## thallium iron bromide TlFeBr3 in Pnma
HSE06 results
largest single-site spin moment (m_max): 3.645 μB